DFT results

With HISS, we obtain for interstitial O near the interfaces of the HfO2/SiO2/Si(001) structure (1.4 Å into the amorphous SiO2 from interface 1, the upper (001) face of Si against SiO2, bonded to 2 Si at charge 0, Fermi level at the VBM of Si, against O2 molecules) (remark: one site in one model; the defect moves or rebonds away from this site; not converged with the cell's size; not checked against measurements) a formation energy (charge 0) of -4.79 eV.
Calculations on the reaction [C5H7O2]* + MoCp2H2 → H* + [C5H7O2]MoH(C5H5)2* (MoCp2H2 = bis(cyclopentadienyl)dihydridomolybdenum) at a full inhibitor layer of acetylacetone (enol) (bound by Hacac → C5H7O2* + ½ H2; 3.4 per nm²), less one molecule per cell, on clean TiN(100) (lateral cell area: 1.78 nm²) with optB88-vdW//r2SCAN+rVV10 (remark: not checked against measurements; from a constrained structure, not a true saddle; the constraint may raise the top) yield a transition-state energy (relative to the separated reactants) of 2.47 eV and an activation barrier (from the adsorbed state) of 3.12 eV.
With optB88-vdW//rev-vdW-DF2, we obtain for the reaction Ti(C6H6)2(g) + 3 [Al(CH3)2Cl]2(g) + 9/2 H2(g) → Al3Ti(s) + 3 Al(CH3)Cl2(g) + 2 C6H6(g) + 9 CH4(g) (remark: this method missed its lab check, putting depositions too far uphill) an electronic reaction energy of -2.50 eV, a reaction free energy with each gas at 1 bar (200 °C) of -5.20 eV, a reaction free energy with each gas at 1 bar (300 °C) of -5.87 eV and a reaction free energy with each gas at 1 bar (400 °C) of -6.51 eV.
Calculations on an H interstitial near the Al2O3/GaN(0001) interface (GaN side of interface 1 ((0001) Ga face, adjoining Al2O3), distance 2.5 Å, bonded neighbors 1 N for charge +1 and 2 Ga for charge -1) with TASK (remark: one site in one model; one charge is only metastable; its depth differs with its charge; the same calculation in HSE06 missed its lab check) yield a transition level above valence band of GaN (+1/0) of 3.92 eV.